Relaxed structures from a DFT study of Ti on Si's site at the C core of the Lomer edge dislocation in SiC (F-43m)

They can include metastable forms and reference structures, such as a clean host or a free molecule. Learned potentials proposed many of the starting structures, and made any amorphous part.

The defect in the dipole's cell (C280Si279Ti, charge +2), relaxed in r2SCAN:
560
Lattice="15.3561 -15.482 -1.5404 15.3562 15.482 1.5401 0 0 12.3218" pbc="T T T"
Si 15.326 -13.818 0.002
C 13.924 -12.651 0.001
C 16.975 -12.726 0.001
Si 15.752 -9.399 0
Si 18.83 -9.444 0
Si 12.741 -9.324 0.001
Si 9.731 -9.211 0
C 20.431 -8.356 -0.001
C 14.278 -8.268 -0.001
C 17.315 -8.306 -0.001
C 8.189 -8.197 0
C 11.272 -8.21 0
Si 6.649 -5.163 0
Si 9.726 -5.164 0
Si 12.735 -5.076 -0.001
Si 15.729 -4.992 -0.001
Si 18.817 -4.951 -0.001
Si 21.957 -4.896 -0.001
Si 25.133 -4.896 0
C 8.188 -4.179 0
C 5.178 -4.06 0.001
C 11.198 -4.059 -0.001
C 14.162 -3.905 -0.001
C 17.209 -3.859 -0.001
C 20.332 -3.791 0.001
C 23.545 -3.754 -0.032
C 26.758 -3.792 0.003
Si 7.036 -1.043 0
Si 9.338 -1.042 0
Si 4.186 -0.676 0.001
Si 12.187 -0.674 -0.001
Si 1.139 -0.581 0.002
Si 15.236 -0.58 -0.001
Si 18.336 -0.512 -0.002
Si 28.753 -0.512 0.001
Si 21.503 -0.346 -0.002
Si 25.588 -0.346 0.001
C 15.08 -14.902 1.542
Si 14.081 -11.565 1.542
Si 17.13 -11.632 1.541
C 18.763 -10.563 1.54
C 15.668 -10.491 1.54
C 12.679 -10.378 1.54
Si 8.188 -7.185 1.54
Si 11.274 -7.19 1.54
Si 14.289 -7.2 1.54
Si 17.326 -7.195 1.54
Si 20.433 -7.21 1.54
Si 23.545 -7.213 1.54
C 6.641 -6.178 1.541
C 9.736 -6.178 1.54
C 12.78 -6.12 1.539
C 15.787 -6.084 1.539
C 18.865 -6.076 1.539
C 21.985 -6.046 1.54
Si 8.188 -3.176 1.54
Si 5.252 -3.019 1.541
Si 11.123 -3.019 1.539
Si 14.03 -2.822 1.539
Si 17.076 -2.759 1.539
Si 20.216 -2.657 1.539
Si 26.874 -2.658 1.541
Ti 23.545 -2.45 1.54
C 6.772 -2.05 1.541
C 9.604 -2.049 1.54
C 3.937 -1.756 1.541
C 12.439 -1.754 1.539
C 15.45 -1.665 1.539
C 18.525 -1.607 1.539
C 28.564 -1.607 1.542
C 21.639 -1.416 1.539
C 25.45 -1.417 1.541
Si 6.245 1.439 1.541
Si 10.13 1.44 1.54
Si 3.059 1.601 1.541
Si 13.316 1.601 1.539
Si 16.406 1.664 1.539
Si 19.426 1.763 1.539
Si 27.664 1.763 1.542
Si 22.256 2.08 1.539
Si 24.835 2.08 1.542
C 8.189 2.409 1.54
C 4.785 2.655 1.541
C 11.591 2.654 1.54
C 14.758 2.756 1.54
C 17.81 2.831 1.54
C 20.704 3.044 1.54
C 26.387 3.043 1.541
C 23.545 3.32 1.54
Si 6.624 5.945 1.54
Si 9.754 5.945 1.54
Si 12.903 6.038 1.54
Si 15.981 6.084 1.54
Si 18.992 6.159 1.54
Si 22.002 6.272 1.54
C 8.189 7.108 1.54
C 11.302 7.125 1.54
C 14.418 7.175 1.541
C 17.455 7.213 1.541
C 20.461 7.272 1.54
Si 18.997 10.407 1.541
Si 12.917 10.531 1.541
Si 16.003 10.49 1.541
C 14.524 11.622 1.542
C 17.571 11.576 1.542
Si 15.324 -13.819 3.083
C 13.923 -12.651 3.084
C 16.974 -12.726 3.082
Si 15.752 -9.399 3.081
Si 18.83 -9.444 3.081
Si 12.741 -9.323 3.081
Si 9.731 -9.211 3.081
C 20.431 -8.356 3.081
C 14.278 -8.268 3.08
C 17.315 -8.306 3.08
C 8.189 -8.197 3.081
C 11.272 -8.21 3.08
Si 6.649 -5.163 3.081
Si 9.726 -5.164 3.08
Si 12.735 -5.076 3.08
Si 15.729 -4.992 3.08
Si 18.817 -4.951 3.08
Si 21.957 -4.896 3.081
Si 25.133 -4.896 3.082
C 8.188 -4.179 3.081
C 5.178 -4.06 3.082
C 11.198 -4.059 3.079
C 14.162 -3.905 3.079
C 17.209 -3.859 3.079
C 20.332 -3.791 3.077
C 23.545 -3.754 3.113
C 26.758 -3.792 3.08
Si 7.036 -1.043 3.081
Si 9.338 -1.042 3.08
Si 4.186 -0.676 3.082
Si 12.187 -0.674 3.079
Si 1.139 -0.581 3.082
Si 15.236 -0.58 3.079
Si 18.336 -0.512 3.079
Si 28.753 -0.512 3.083
Si 21.503 -0.346 3.08
Si 25.588 -0.346 3.083
C 5.906 0.38 3.081
C 10.47 0.38 3.08
C 2.808 0.518 3.082
C 13.568 0.519 3.08
C 16.653 0.58 3.08
C 19.738 0.688 3.087
C 27.351 0.687 3.089
C 22.725 1.063 3.078
C 24.366 1.063 3.08
Si 8.188 3.58 3.081
Si 4.912 3.762 3.081
Si 11.464 3.762 3.08
Si 14.602 3.85 3.08
Si 17.651 3.918 3.08
Si 20.608 4.095 3.08
Si 26.482 4.095 3.082
Si 23.545 4.283 3.081
C 6.598 4.782 3.081
C 9.779 4.782 3.081
C 12.97 4.919 3.081
C 16.065 4.99 3.081
C 19.055 5.104 3.081
C 22.014 5.267 3.08
C 25.076 5.266 3.081
Si 11.301 8.272 3.081
Si 14.407 8.287 3.081
Si 17.443 8.282 3.081
Si 20.457 8.293 3.08
C 9.749 9.436 3.081
C 12.868 9.405 3.081
C 15.946 9.397 3.082
C 18.953 9.361 3.082
Si 14.657 12.723 3.082
Si 17.701 12.659 3.082
C 16.282 13.815 3.082
C 15.072 -14.905 4.622
Si 14.081 -11.565 4.623
Si 17.129 -11.632 4.622
C 18.762 -10.563 4.621
C 15.668 -10.491 4.621
C 12.678 -10.378 4.621
Si 8.188 -7.185 4.621
Si 11.275 -7.19 4.621
Si 14.29 -7.2 4.62
Si 17.326 -7.195 4.62
Si 20.433 -7.209 4.622
Si 23.545 -7.211 4.622
C 6.641 -6.178 4.621
C 9.736 -6.178 4.621
C 12.78 -6.12 4.62
C 15.787 -6.083 4.62
C 18.865 -6.076 4.62
C 21.982 -6.045 4.624
Si 8.188 -3.176 4.621
Si 5.25 -3.019 4.622
Si 11.124 -3.019 4.62
Si 14.036 -2.822 4.619
Si 17.091 -2.76 4.619
Si 20.251 -2.669 4.617
Si 26.84 -2.669 4.619
Si 23.547 -2.531 4.618
C 6.771 -2.05 4.621
C 9.605 -2.049 4.62
C 3.933 -1.756 4.622
C 12.443 -1.755 4.62
C 15.46 -1.666 4.619
C 18.553 -1.609 4.618
C 28.536 -1.609 4.621
C 21.761 -1.473 4.615
C 25.329 -1.474 4.617
Si 6.244 1.439 4.621
Si 10.131 1.44 4.62
Si 3.058 1.6 4.622
Si 13.317 1.601 4.62
Si 16.408 1.664 4.62
Si 19.427 1.762 4.623
Si 27.663 1.762 4.626
Si 22.256 2.078 4.619
Si 24.835 2.078 4.621
C 8.189 2.409 4.621
C 4.785 2.654 4.622
C 11.592 2.654 4.621
C 14.76 2.756 4.621
C 17.811 2.831 4.623
C 20.704 3.044 4.621
C 26.387 3.043 4.622
C 23.545 3.318 4.62
Si 6.623 5.945 4.621
Si 9.754 5.945 4.621
Si 12.903 6.038 4.621
Si 15.981 6.084 4.621
Si 18.992 6.159 4.62
Si 22.002 6.272 4.62
C 8.189 7.108 4.622
C 11.302 7.125 4.622
C 14.418 7.175 4.622
C 17.455 7.213 4.622
C 20.461 7.272 4.621
Si 18.997 10.407 4.622
Si 12.917 10.531 4.622
Si 16.003 10.49 4.622
C 14.524 11.622 4.622
C 17.571 11.576 4.622
Si 15.321 -13.821 6.162
C 13.919 -12.654 6.162
C 16.972 -12.727 6.162
Si 15.752 -9.398 6.161
Si 18.83 -9.444 6.162
Si 12.741 -9.323 6.162
Si 9.73 -9.21 6.161
C 20.432 -8.356 6.162
C 14.278 -8.268 6.16
C 17.315 -8.306 6.161
C 8.189 -8.197 6.161
C 11.272 -8.21 6.161
Si 6.648 -5.163 6.161
Si 9.727 -5.163 6.161
Si 12.736 -5.075 6.16
Si 15.732 -4.991 6.16
Si 18.821 -4.95 6.159
Si 21.965 -4.882 6.159
Si 25.125 -4.882 6.16
C 8.188 -4.178 6.161
C 5.177 -4.06 6.162
C 11.199 -4.059 6.16
C 14.164 -3.905 6.16
C 17.213 -3.859 6.159
C 20.338 -3.79 6.159
C 26.751 -3.79 6.161
C 23.545 -3.69 6.161
Si 7.036 -1.043 6.161
Si 9.338 -1.042 6.161
Si 4.184 -0.676 6.162
Si 12.19 -0.675 6.16
Si 1.133 -0.582 6.163
Si 15.242 -0.581 6.159
Si 18.349 -0.516 6.159
Si 28.74 -0.517 6.162
Si 21.545 -0.366 6.159
Si 25.546 -0.366 6.162
C 5.904 0.379 6.162
C 10.472 0.379 6.16
C 2.804 0.517 6.162
C 13.572 0.518 6.16
C 16.661 0.578 6.16
C 19.757 0.675 6.16
C 27.333 0.674 6.163
C 22.729 1.065 6.16
C 24.361 1.065 6.161
Si 8.188 3.58 6.161
Si 4.912 3.762 6.162
Si 11.464 3.762 6.161
Si 14.603 3.85 6.161
Si 17.652 3.918 6.161
Si 20.609 4.095 6.16
Si 26.481 4.095 6.162
Si 23.545 4.282 6.161
C 6.598 4.782 6.162
C 9.779 4.782 6.162
C 12.971 4.919 6.162
C 16.065 4.99 6.162
C 19.056 5.104 6.161
C 22.015 5.267 6.161
C 25.076 5.266 6.161
Si 11.301 8.273 6.164
Si 14.407 8.287 6.162
Si 17.443 8.283 6.162
Si 20.457 8.293 6.161
C 9.752 9.437 6.165
C 12.868 9.405 6.162
C 15.946 9.398 6.163
C 18.953 9.361 6.162
Si 14.641 12.722 6.162
Si 17.695 12.66 6.162
C 16.273 13.815 6.162
C 15.072 -14.905 7.703
Si 14.081 -11.565 7.701
Si 17.129 -11.633 7.701
C 18.762 -10.563 7.701
C 15.668 -10.491 7.7
C 12.678 -10.378 7.701
Si 8.188 -7.184 7.701
Si 11.275 -7.19 7.701
Si 14.29 -7.199 7.701
Si 17.328 -7.194 7.7
Si 20.436 -7.205 7.701
Si 23.545 -7.208 7.701
C 6.641 -6.178 7.702
C 9.736 -6.178 7.701
C 12.78 -6.12 7.7
C 15.788 -6.083 7.7
C 18.867 -6.075 7.7
C 21.99 -6.034 7.701
Si 8.188 -3.176 7.701
Si 5.25 -3.019 7.702
Si 11.125 -3.019 7.7
Si 14.037 -2.822 7.7
Si 17.094 -2.76 7.7
Si 20.255 -2.668 7.7
Si 26.836 -2.669 7.702
Si 23.546 -2.534 7.701
C 6.771 -2.05 7.702
C 9.605 -2.049 7.701
C 3.932 -1.757 7.702
C 12.443 -1.755 7.7
C 15.462 -1.667 7.7
C 18.557 -1.61 7.7
C 28.532 -1.611 7.703
C 21.77 -1.478 7.7
C 25.32 -1.479 7.702
Si 6.243 1.438 7.702
Si 10.131 1.439 7.701
Si 3.056 1.599 7.702
Si 13.319 1.6 7.7
Si 16.411 1.662 7.7
Si 19.435 1.756 7.7
Si 27.655 1.756 7.703
Si 22.256 2.078 7.7
Si 24.835 2.078 7.702
C 8.189 2.409 7.701
C 4.784 2.654 7.702
C 11.593 2.654 7.701
C 14.762 2.754 7.701
C 17.815 2.828 7.701
C 20.705 3.043 7.701
C 26.386 3.043 7.702
C 23.545 3.318 7.701
Si 6.624 5.945 7.702
Si 9.754 5.945 7.702
Si 12.903 6.038 7.702
Si 15.98 6.084 7.701
Si 18.992 6.16 7.701
Si 22.002 6.272 7.701
C 8.189 7.11 7.702
C 11.302 7.125 7.703
C 14.418 7.175 7.702
C 17.455 7.214 7.702
C 20.461 7.272 7.702
Si 18.996 10.407 7.702
Si 12.913 10.532 7.702
Si 16.001 10.491 7.702
C 14.519 11.622 7.703
C 17.568 11.576 7.703
Si 15.324 -13.819 9.242
C 13.923 -12.651 9.24
C 16.974 -12.726 9.242
Si 15.752 -9.399 9.241
Si 18.83 -9.444 9.24
Si 12.741 -9.323 9.242
Si 9.731 -9.211 9.242
C 20.432 -8.356 9.239
C 14.278 -8.268 9.24
C 17.315 -8.306 9.24
C 8.189 -8.197 9.241
C 11.272 -8.21 9.241
Si 6.648 -5.163 9.242
Si 9.727 -5.163 9.241
Si 12.736 -5.075 9.24
Si 15.732 -4.991 9.24
Si 18.821 -4.95 9.241
Si 21.965 -4.882 9.243
Si 25.125 -4.882 9.244
C 8.188 -4.178 9.241
C 5.177 -4.06 9.243
C 11.199 -4.059 9.24
C 14.164 -3.905 9.24
C 17.213 -3.859 9.24
C 20.338 -3.79 9.241
C 26.751 -3.79 9.243
C 23.545 -3.69 9.242
Si 7.036 -1.043 9.242
Si 9.338 -1.042 9.241
Si 4.184 -0.676 9.243
Si 12.19 -0.675 9.24
Si 1.133 -0.582 9.243
Si 15.242 -0.581 9.24
Si 18.349 -0.516 9.24
Si 28.74 -0.517 9.243
Si 21.545 -0.366 9.241
Si 25.546 -0.366 9.243
C 5.904 0.379 9.242
C 10.472 0.379 9.241
C 2.804 0.517 9.243
C 13.572 0.518 9.241
C 16.661 0.578 9.24
C 19.757 0.674 9.24
C 27.333 0.674 9.242
C 22.729 1.065 9.24
C 24.361 1.065 9.243
Si 8.188 3.58 9.241
Si 4.912 3.761 9.242
Si 11.465 3.762 9.241
Si 14.603 3.85 9.241
Si 17.652 3.918 9.239
Si 20.609 4.095 9.24
Si 26.481 4.095 9.242
Si 23.545 4.282 9.241
C 6.598 4.782 9.242
C 9.779 4.782 9.241
C 12.971 4.918 9.241
C 16.066 4.99 9.241
C 19.056 5.104 9.241
C 22.015 5.267 9.241
C 25.076 5.266 9.241
Si 11.297 8.277 9.242
Si 14.406 8.288 9.242
Si 17.443 8.283 9.242
Si 20.457 8.293 9.241
C 9.744 9.447 9.242
C 12.866 9.407 9.242
C 15.944 9.398 9.243
C 18.953 9.362 9.242
Si 14.639 12.722 9.243
Si 17.693 12.66 9.243
C 16.27 13.814 9.243
C 15.08 -14.902 10.782
Si 14.082 -11.565 10.782
Si 17.13 -11.632 10.782
C 18.763 -10.563 10.781
C 15.668 -10.491 10.781
C 12.679 -10.378 10.781
Si 8.188 -7.185 10.782
Si 11.275 -7.19 10.782
Si 14.29 -7.2 10.781
Si 17.326 -7.195 10.781
Si 20.433 -7.209 10.779
Si 23.545 -7.211 10.781
C 6.641 -6.178 10.782
C 9.736 -6.178 10.781
C 12.78 -6.12 10.78
C 15.787 -6.084 10.78
C 18.865 -6.076 10.78
C 21.982 -6.045 10.777
Si 8.188 -3.176 10.782
Si 5.25 -3.019 10.783
Si 11.124 -3.019 10.781
Si 14.036 -2.822 10.78
Si 17.091 -2.76 10.781
Si 20.251 -2.669 10.783
Si 26.84 -2.669 10.785
Si 23.546 -2.531 10.784
C 6.771 -2.05 10.782
C 9.605 -2.049 10.781
C 3.933 -1.756 10.783
C 12.443 -1.755 10.781
C 15.46 -1.666 10.781
C 18.553 -1.609 10.781
C 28.536 -1.609 10.784
C 21.761 -1.473 10.786
C 25.329 -1.474 10.787
Si 6.244 1.438 10.782
Si 10.131 1.439 10.781
Si 3.058 1.6 10.782
Si 13.317 1.601 10.78
Si 16.408 1.664 10.779
Si 19.427 1.762 10.776
Si 27.663 1.762 10.779
Si 22.256 2.078 10.781
Si 24.835 2.078 10.783
C 8.189 2.409 10.782
C 4.785 2.654 10.782
C 11.592 2.654 10.781
C 14.76 2.755 10.781
C 17.811 2.831 10.779
C 20.704 3.044 10.78
C 26.387 3.043 10.781
C 23.545 3.318 10.782
Si 6.624 5.945 10.781
Si 9.753 5.945 10.781
Si 12.903 6.038 10.781
Si 15.981 6.084 10.781
Si 18.992 6.159 10.781
Si 22.002 6.272 10.781
C 8.189 7.11 10.781
C 11.302 7.125 10.78
C 14.418 7.175 10.782
C 17.455 7.214 10.782
C 20.461 7.272 10.782
Si 18.996 10.407 10.783
Si 12.913 10.532 10.783
Si 16.001 10.491 10.783
C 14.519 11.622 10.783
C 17.568 11.576 10.783
C 5.906 0.379 12.322
C 10.47 0.38 12.321
C 2.808 0.518 12.323
C 13.568 0.519 12.321
C 16.653 0.58 12.32
C 19.738 0.688 12.313
C 27.352 0.687 12.315
C 22.725 1.063 12.322
C 24.366 1.063 12.324
Si 8.188 3.58 12.322
Si 4.912 3.762 12.322
Si 11.464 3.762 12.321
Si 14.602 3.85 12.321
Si 17.651 3.918 12.32
Si 20.608 4.095 12.32
Si 26.482 4.094 12.322
Si 23.545 4.283 12.321
C 6.599 4.782 12.322
C 9.779 4.782 12.321
C 12.97 4.919 12.321
C 16.065 4.99 12.322
C 19.055 5.104 12.322
C 22.014 5.267 12.321
C 25.076 5.266 12.322
Si 11.301 8.273 12.32
Si 14.407 8.287 12.322
Si 17.443 8.283 12.322
Si 20.457 8.293 12.322
C 9.752 9.437 12.318
C 12.868 9.405 12.323
C 15.946 9.397 12.323
C 18.953 9.361 12.323
Si 14.641 12.722 12.324
Si 17.695 12.659 12.323
C 16.272 13.815 12.324
